DFT results

Compound; Symmetry; Theory; Result
Sr2MgPt2Al; Ibam; DFT-r2SCAN; "reflectance trough wavelength 410 nm; dip reflectance 36 %"
NiNbZrSi2; C2/m, no. 12; DFT-r2SCAN; "spectral reflectance R(λ) at 450 nm 44 %; spectral reflectance R(λ) at 550 nm 49 %; spectral reflectance R(λ) at 633 nm 49 %; spectral reflectance R(λ) at 650 nm 49 %"
Ga6Pt3La; P21/m, no. 11; DFT-r2SCAN; density of states at the Fermi level with spin-orbit coupling 0.33 per eV per atom
K3Hg2IrO6; C2/m; DFT-r2SCAN; mean atomic volume 15.1 Å^3/atom